Computed values

r²SCAN predicts that the (010) surface plane of orthorhombic InZn2Mg2NS4 (space group Pca2_1, no. 29) has a surface energy of 0.49 J/m². r²SCAN gives the (110) surface plane of orthorhombic V5B6 (space group Amm2, no. 38) a surface energy of 3.38 J/m². r²SCAN gives the (331) surface plane of cubic PdMgP (space group F-43m, no. 216) a surface energy of 0.80 J/m². r²SCAN predicts that the (10-15) surface plane of hexagonal Ta2Zr3SiB8 (space group P-6m2, no. 187) has a surface energy of 2.71 J/m². r²SCAN gives the (10-10) surface plane of hexagonal AlNiHf6Sb (space group P-62c, no. 190) (spin polarisation off) a surface energy of 1.91 J/m². r²SCAN predicts that the (103) surface plane of tetragonal IrZr2Th2 (space group I4/mmm, no. 139) has a surface energy of 1.07 J/m². r²SCAN predicts that the (111) surface plane of orthorhombic Be3Ni2Zr (space group Cmmm, no. 65) (spin polarisation off) has a surface energy of 2.46 J/m². r²SCAN gives the (102) surface plane of monoclinic W7V2Nb (space group P2/m, no. 10) a surface energy of 3.47 J/m². r²SCAN gives the (11-20) surface plane of hexagonal Zr2Te (space group P-62m, no. 189) a surface energy of 0.92 J/m². r²SCAN gives the (111) surface plane of β-Pd3Mg a surface energy of 1.37 J/m². r²SCAN predicts that the (20-21) surface plane of hexagonal AlPtHf6Sb (space group P-6, no. 174) has a surface energy of 1.92 J/m². r²SCAN predicts that the (110) surface plane of orthorhombic ordered Mg0.25Hg0.5Zn0.25S (space group Pmn2_1, no. 31) has a surface energy of 0.30 J/m². r²SCAN gives the (110) surface plane of orthorhombic SnInPd (space group Fmmm, no. 69) a surface energy of 0.71 J/m². r²SCAN gives the (211) surface plane of cubic Ni6TiSi (space group Fm-3m, no. 225) (spin polarisation off) a surface energy of 2.54 J/m². r²SCAN gives the (110) surface plane of tetragonal Ta3P (space group I-4, no. 82) a surface energy of 2.27 J/m². r²SCAN predicts that the (001) surface plane of tetragonal ReZrSi (space group P4_122, no. 91) has a surface energy of 2.33 J/m². r²SCAN predicts that the (100) surface plane of cubic In2Sc6O (space group Fm-3m, no. 225) has a surface energy of 1.26 J/m². r²SCAN gives the (0001) surface plane of hexagonal AlW2Ti2ZrC4 (space group P6_3/mmc, no. 194) a surface energy of 2.50 J/m². r²SCAN gives the (100) surface of Hf6Al2O (space group Fm-3m) a surface energy of 1.93 J/m². r²SCAN gives the (301) surface of olivine-type Cd2GeO4 (space group Pnma) a surface energy of 0.87 J/m². r²SCAN predicts that the (0001) surface plane of hexagonal Al3RuNi2Y3 (space group P-62m, no. 189) (spin polarisation off) has a surface energy of 1.56 J/m². r²SCAN gives the (11-20) surface plane of hexagonal Ni11Ta12B10 (space group P-6m2, no. 187) (spin polarisation off) a surface energy of 2.58 J/m². r²SCAN predicts that the (111) surface plane of tetragonal ordered Hf0.875Zr0.125O2 (space group P-42m, no. 111) has a surface energy of 1.10 J/m². r²SCAN predicts that the (10-10) surface of Ti8Ga4N (space group P63/mmc) has a surface energy of 1.62 J/m². r²SCAN gives the (100) surface plane of tetragonal Ta4Hf2N3 (space group P4_2/mnm, no. 136) a surface energy of 2.43 J/m². r²SCAN predicts that the (100) surface plane of orthorhombic NiCo (space group Pmma, no. 51) has a surface energy of 2.31 J/m². r²SCAN predicts that the (111) surface plane of tetragonal SnGa4ZnBeGeP8 (space group P-42_1m, no. 113) (remark: may be polar) has a surface energy of 1.07 J/m². r²SCAN predicts that the (0001) surface plane of trigonal Nb2ScCs3O8 (space group P-3m1, no. 164) has a surface energy of 0.29 J/m². r²SCAN gives the (010) surface plane of orthorhombic Be2RuNi2Tm (space group Cmmm, no. 65) (spin polarisation off) a surface energy of 2.28 J/m². r²SCAN predicts that the (120) surface plane of orthorhombic Sc3P (space group Pnma, no. 62) has a surface energy of 1.53 J/m². r²SCAN predicts that the (100) surface plane of tetragonal ordered CaMgHf1.5Zr0.5O6 (space group P4_1, no. 76) has a surface energy of 1.38 J/m². PBEsol gives the (001) surface plane of orthorhombic Zr3Te (space group Amm2, no. 38) a surface energy of 0.75 J/m².